Computed values

Compound	Symmetry	Theory	Result
CuCeTlSe3	Cmcm	r2SCAN+rVV10 shifted to the HSE06 gap	calculated absorption onset relative to the band gap 0.21 eV; lowest photon energy with direct absorption coefficient α_dir ≥ 10 μm⁻¹ 1.89 eV; direct contribution to the absorption coefficient at 589 nm 22 per μm; ideal solar cell efficiency for a 0.5 μm thick absorber with direct absorption only 26.5 %
CsSrNpCl6	P-31c	r2SCAN+U	absolute local spin moment on Np including SOC 3.58 μB; total spin moment (SOC included) 3.88 μB per formula unit
Zn6ZrY2	P6/mmm	r2SCAN	incompressibility 85 GPa
SnCu4Ca2As3	P-4m2	r2SCAN	free-carrier plasma frequency 4.23 eV; rms electron group velocity at EF 6.70 ×10⁵ m/s; resistivity–mean free path product (ρλ) 20.2 ×10⁻¹⁶ Ω m²; minimum plasma energy ħω_p 1.56 eV; largest intraband plasma frequency 5.07 eV; resistivity × MFP along the best axis 14.5 ×10⁻¹⁶ Ω m²